1. Si: silicon with 3 H added, structure 29455f: PBEsol energy change from the start -0.40 eV